DFT results

Crystal	Space group	Theory	Formation energy [eV/atom]
Pd3Te	I-4	DFT (r2SCAN)	-0.2
orthorhombic La2SnS5	Pbam	r2SCAN+rVV10	-1.8